Computed values

Within r²SCAN molecular dynamics, the Hf PKA in hafnium dioxide (HfO2) (monoclinic baddeleyite structure, axes a < b < c, β = 99°, bonded to 7 O, 192-atom cell at 0 K, kicked along [-1 0.71 -0.52], 22° from pointing at a bonded neighbour, on a line that passes 0.8 Å from the O atom 4.9 Å ahead, one trajectory after a recoil of 32.6 eV) is found to have a number of surviving Hf vacancies of 0.00, a number of surviving O vacancies of 1, a residual misplaced atom count (interstitial, shifted or anti-site) of 1, a number of same-species replacements of 2 and a final PKA displacement of 0.2 Å.